Calculated properties

1. Bi2O3 [R-3c, rhombohedral]: G₀W₀@r2SCAN (with r2SCAN's spin-orbit coupling added) calculated lowest direct G₀W₀ quasiparticle gap including SOC 3.57 eV, calculated offset of the smallest direct gap above the band gap in G0W0 with SOC 0.51 eV